GaRbO$_{2}$ (space group Fd$\bar{3}$m), P = 5 GPa; r2SCAN; lattice constant a 8.226 Å; density 4.467 g/cm³; mean distance to the nearest neighbour 2.188 Å; mean distance from the Rb site to its 20 nearest neighbours 3.471 Å
Mo$_{2}$HfN$_{3}$ (space group P6$_{3}$/mmc); PBEsol (remark: doubtful: it includes the strain energy of another functional's geometry); energy relative to the P-3m1 order -4.072 meV/atom
InPdLi$_{2}$ (space group F$\bar{4}$3m); PBE; volume 16.5 Å³ per atom
Cd3STe2 (space group Cm), at 0.5 GPa; PBE; volume 32.3 Å³ per atom
InS (indium monosulfide), isolated sheet, -1.5% in-plane uniaxial strain perpendicular to the shortest lattice vector; PBE (remark: doubtful); hole mass (harmonic mean over directions) 4.276 m_e
Fe$_{2}$SrP$_{4}$O$_{14}$ (space group P$\bar{1}$); PBE+U; energy of formation -2.64 eV per atom
Ni$_{2}$Co$_{5}$Fe$_{7}$ (space group P2/m), under biaxial strain of -1% in the (001) plane; PBEsol; volume 10.9 Å³ per atom
SnO (stannous oxide) (space group Fm$\bar{3}$m); PBEsol+U; bulk modulus 107 GPa [experimental value: SnO (P4/nmm): bulk modulus 35 GPa]